DFT results

PBE predicts that Sn<sub>2</sub>GeC [P-4m2, tetragonal] has a mass per unit volume of 5.944 g/cm^3, an average nearest-neighbor distance ⟨d<sub>NN</sub>⟩ of 2.381 Å, an a-axis length of 3.956 Å, a c lattice constant of 5.748 Å and a ⟨d<sub>NN</sub>⟩ (Sn site, 2-fold coordination) of 2.309 Å.
PBEsol gives ScYAl<sub>2</sub>O<sub>6</sub> [R32, rhombohedral] (under 1.5 GPa) an a-axis length of 5.181 Å, a c lattice constant of 12.49 Å, a mass per unit volume of 4.871 g/cm^3, an average nearest-neighbor distance ⟨d<sub>NN</sub>⟩ of 1.926 Å, a shortest center-to-vertex distance in the Al coordination polyhedron of 1.862 Å and a longest center-to-vertex distance in the Al coordination polyhedron of 1.901 Å.